Computed values

According to DFT (PBEsol), the Si impurity on the (111) surface of Al (space group Fm3̄m) (Si adsorbed at a terrace fcc site, one atom every 8.5 Å along the step direction, unreconstructed stepped (332) surface with 13.1 Å wide terraces separated by close-packed, {111}-microfaceted B steps) has a height above the unrelaxed terrace of 1.86 Å and a shortest Si-Al distance of 2.48 Å.

According to DFT (PBEsol), atomic boron adsorbed on the (0001) surface of Ru (space group P6₃/mmc) (unreconstructed, with the B step (close-packed, with a triangular microfacet), on the vicinal (01-19) surface with terraces 10.5 Å wide on average, between A and B steps in turn, one B per 8.1 Å of step, with B in the terrace's middle, in an fcc hollow, bonded to 3 Ru of the terrace) has a height above the unrelaxed terrace of 1.21 Å and a shortest B-Ru distance of 2.02 Å.